DFT results

Calculations on the reaction Cl* → Cl(g) (desorption of a radical) at a surface C atom on otherwise H-terminated diamond (111) surface (H on an adjacent C, 0.88 nm² surface cell) with rev-vdW-DF2//r2SCAN+rVV10 (remark: not checked against measurements) yield a desorption energy of 3.85 eV.